r²SCAN+D3(BJ) predicts that C4H6O4 (space group P21/c) has an avg. 1NN shell distance (O site) of 1.326 Å. DFT (PBEsol) predicts that KMgCuO2 (space group P2/c) has an avg. 1NN shell distance (O site) of 1.833 Å. r²SCAN+D3(BJ) predicts that BiTaO4 (space group C2/m) (remark: doubtful: the result may have an error that comes from the set-up or the analysis) has an avg. 1NN shell distance (O site) of 2.141 Å. DFT (PBEsol) predicts that Ti4CoO8 (space group C2/m) has an avg. 1NN shell distance (O site) of 2.010 Å.